Comparing methods with experiment: density

ZnFe2(SO4)4·14H2O (P-1): calculated: r2SCAN+U+rVV10 2.32 g/cm³ | measured: 2.206 g/cm³ (lishizhenite); 2.201 g/cm³ (lishizhenite, from unit cell)
Sn2Ta2O7 (Fd-3m): calculated: GGA-PBE 7.659 g/cm³; r2SCAN meta-GGA 7.87 g/cm³; GGA-PBEsol 7.916 g/cm³; r2SCAN+rVV10 7.93 g/cm³; HSEsol 8.05 g/cm³ | measured: 8.33 g/cm³ (sukulaite, synthetic)
S8O (Pca21): calculated: rev-vdW-DF2 2.16 g/cm³; r2SCAN meta-GGA 1.96 g/cm³; r2SCAN+D4 2.12 g/cm³; r2SCAN+D3(BJ) 2.173 g/cm³; r2SCAN+rVV10 2.17 g/cm³ | measured: 2.13 g/cm³
S (Pbcn): calculated: r2SCAN+D4 2.05 g/cm³ | measured: 2.016 g/cm³ (S20)
HoB6 (Pm-3m): calculated: r2SCAN meta-GGA 5.63 g/cm³ | measured: 5.56 g/cm³ (cubic, theoretical density); 5.551 g/cm³ (X-ray density); 5.52 g/cm³
Tl3GeTe3 (P-1): calculated: r2SCAN meta-GGA 7.13 g/cm³; r2SCAN+rVV10 7.51 g/cm³ | measured: 7.61 g/cm³ (experimental density)
Li2PdO2 (Immm): calculated: HSE06 hybrid DFT 4.93 g/cm³; r2SCAN meta-GGA 4.91 g/cm³; GGA-PBEsol 4.939 g/cm³; GGA-PBE 4.76 g/cm³; r2SCAN+rVV10 4.97 g/cm³ | measured: 4.85 g/cm³ (Li2CuO2 type, single crystal, X-ray density, single-crystal X-ray diffraction)
LiOH (P4/nmm): calculated: HSE06 hybrid DFT 1.41 g/cm³; PBE+D3(BJ) 1.575 g/cm³; r2SCAN meta-GGA 1.51 g/cm³; GGA-PBE 1.36 g/cm³; r2SCAN+D3(BJ) 1.59 g/cm³ | measured: 1.46 g/cm³; 1430 kg/m³, or 1.43 g/cm³